B3LYP-D4/C-PCM run on first intermediate in the aqueous cleavage of the Si-N bond of Si(NH2)(OH)2-N(SiH3)2 (a cluster model of silicon nitride) by HF with H3PO4, 3 further explicit waters, etchant at 1 mol/L, its parts already together, associative path; at this point: adduct finished: r(Si–N_leaving) = 1.747 Å, Si-F bond length (entering group) = 1.773 Å, ∠(new bond, bond to LG) = 92 °
B3LYP-D4/C-PCM run on second transition state in the aqueous cleavage of the Si-N bond of Si(OSiH3)3-NHSiH3 (a cluster model of silicon oxynitride) by H2PO4⁻, 3 further explicit waters, etchant at 1 mol/L, associative path; at this point: 2 H transfers finished: r(Si–N_leaving) = 1.804 Å, imaginary-mode frequency νi (magnitude) = 973 cm⁻¹
B3LYP-D4/C-PCM run on first intermediate in solution-phase (aqueous) Si-N bond cleavage of Si(NHSiH3)2(NH2)-NHSiH3, a Si₃N₄ cluster model, by H3PO4 together with H3O⁺, 3 further explicit waters, etchant at 1 mol/L, its parts already together, associative path; at this point: adduct finished: r(Si–N_leaving) = 1.757 Å, Si-O bond length (entering group) = 1.897 Å, ∠(new bond, bond to LG) = 88 °
B3LYP-D4/C-PCM run on TS1 of aqueous Si-N scission by H2F3⁻ (silicon nitride modeled as the cluster Si(NH2)2(OH)-NH2), 3 further explicit waters, etchant at 1 mol/L, associative path; at this point: Si-F forms finished: r(Si–N_leaving) = 1.719 Å, imaginary-mode frequency νi (magnitude) = 137 cm⁻¹, d(Si–F) of the forming bond = 2.430 Å, angle of the bond being formed to the leaving-group bond = 78 °
ωB97X-D3(BJ) run on gas-phase conversion of SiF4 to SiF3N(CH3)2 via protonolysis by HN(CH3)2 with release of HF finished: Si-N distance (new bond, first product) = 1.67 Å, first-product Mayer bond order for the newly created Si–N bond = 1.26, q_Hirshfeld(Si) in product 1 = 0.60 e, newly formed H–F bond distance in product 2 = 0.93 Å, MBO(H–F) for the new bond in the second product = 0.97